Simulation summary

Crystal & Space group & System & Functional & Remark & Result \\
\hline
orthorhombic TiMo3 & Cmmm & (100) surface plane, 9.4 Å slab & DFT-PBEsol & - & surface energy 3.30 J/m² \\
In4GaN5 & Imm2 & - & DFT-HSE06 & - & volume 14.6 Å³ per atom \\
hexagonal Sc2ZrAl6 & P6/mmm & substitutional titanium impurity at the zirconium site (Ti(Zr)), 1 of 6 replaced & r²SCAN+SOC & - & substitution energy 0.63 eV \\
Y2Ru3CoSi4 & P-4m2 & neutral Co-on-Ru antisite (site 3 of 3), 30-atom cell & r²SCAN+rVV10 & - & density of states within about 0.4 eV of the Fermi level 0.421 states/eV per atom \\
tetragonal RbK2PtO4 & I-4m2 & (100) surface plane, 6.3 Å slab & DFT-HSE06 & - & density of states within about 0.2 eV of the Fermi level 0.679 states/eV per atom \\
Cu3Au-type TiPt3 & - & - & OFR2 & - & density of states within about 0.4 eV of the Fermi level 0.713 states/eV per atom \\
Tl4InI5 & - & (010)-oriented slab, thickness t ≈ 10 Å & DFT-PBEsol & - & ionization energy 4.96 eV \\
orthorhombic ordered BaSe0.25Te0.75 & Pmmm & neutral missing barium atom (V(Ba)) (site 1 of 3), 32-atom supercell & WC & doubtful: the moment doesn't fit the electron count, so bands are partly filled on this k-mesh & net spin moment of the cell 0.945 μB; largest spin moment on one atom 0.263 μB \\
tetragonal Ru2AuAl3 & P4/mmm & - & SevenNet-0 (machine-learned potential) & - & shear modulus (Hill average) 35.69 GPa; Young's modulus (Hill average) 98.42 GPa; elastic constant C11 230.3 GPa; elastic constant C12 118.0 GPa; elastic constant C13 106.2 GPa; elastic constant C33 143.1 GPa \\
Cd4HgTe5 & I-4m2 & neutral Cd vacancy (site 2 of 2), 30-atom cell, from the pure elements & DFT-r2SCAN & - & formation energy 2.88 eV \\
trigonal CsFeMo2O8 & P-3 & neutral cesium self-interstitial (Cs(i)), 36-atom host supercell, chemical potentials taken from the elemental phases & r²SCAN+rVV10 & not the ground state; doubtful: it includes the strain energy of another functional's geometry & formation energy -1.83 eV \\
Zr2TiNi4Ge4 & Immm & - & DFT-PBEsol & - & formation energy -0.74 eV per atom \\
triclinic ordered PbS0.5Te0.5 & P1 & substitutional phosphorus impurity at the sulfur site (P(S)) (site 2 of 3), 1 of 6 replaced & vdW-DF3-opt2 & doubtful: it includes the strain energy of another functional's geometry & substitution energy 1.90 eV \\
tetragonal TaMoN & P4/nmm & substitutional selenium impurity at the nitrogen site (Se(N)), 6.25% Se-doped & mBEEF & - & density of states within about 0.4 eV of the Fermi level 0.291 states/eV per atom \\
tetragonal V5B2C & I4/mcm & neutral carbon antisite on the boron site (C(B)), 32-atom host supercell, chemical potentials taken from the elemental phases & PET-OMAD-S (machine-learned potential) & - & formation energy 0.18 eV \\
monoclinic Pb4SnS2Se3 & Cm & (010) surface plane, 6.4 Å slab & TM & doubtful: it includes the strain energy of another functional's geometry & surface energy 0.51 J/m² \\
orthorhombic Y8ON5 & Cmmm & - & DFT-PBEsol & doubtful: it relaxed to a cell whose proportions differ from the given one's by over 8% & volume 16.4 Å³ per atom \\
monoclinic ordered Hg0.6Zn0.4Se0.4Te0.6 & Cm & - & r²SCAN0 & - & calculated widest gap near the Fermi level 1.417 eV; calculated gap between filled and empty levels 1.417 eV \\
cubic BaPdSn & P213 & neutral missing palladium atom (V(Pd)), 24-atom host supercell, chemical potentials taken from the elemental phases & PET-MAD-S 1.6 (machine-learned potential) & - & formation energy 1.21 eV \\
Rb2TeBr4I2 & C2/m & - & DFT-HSE06 & - & lattice constant a 13.84 Å; lattice constant b 7.923 Å; lattice constant c 8.138 Å; density 3.942 g/cm³; mean distance to the nearest neighbour 2.961 Å; mean distance from Rb to its 5 nearest neighbours 3.669 Å \\
orthorhombic Ir5Al & Cmmm & substitutional platinum impurity at the iridium site (Pt(Ir)) (site 1 of 3), 1 of 30 replaced & PET-OMat-S (machine-learned potential) & - & substitution energy -0.24 eV \\
tetragonal Sc5PdNi4 & P4/mmm & neutral missing nickel atom (V(Ni)) (site 2 of 2), 40-atom supercell & DFT-r2SCAN & - & mean outward shift of the defect site's first shell of neighbours -0.022 Å; largest shift of a host atom 0.085 Å \\
HfNbCoSi2 & C2/m & Ge substituting for Si (next to 3 Co, 4 Hf, 1 Nb and 1 Si), 1 in 12 & PET-MAD-S 1.6 (machine-learned potential) & - & substitution energy 0.68 eV \\
Mg3ZnSe3Te & Pmm2 & - & DFT-PBEsol & doubtful & hole mass (harmonic mean over directions) 0.694 m_e \\